[HSE06] Sn₅S₆ in C2/m, monoclinic, (010) slab, 16.9 Å film: CBM depth below vacuum = 4.41 eV
[MGGAC] AlInN₂ in Pm, monoclinic, carbon-on-nitrogen substitution (C_N) (site 3 of 8), 1 in 16: total magnetization of the cell = 0.999 μB, largest on-site spin moment = 0.310 μB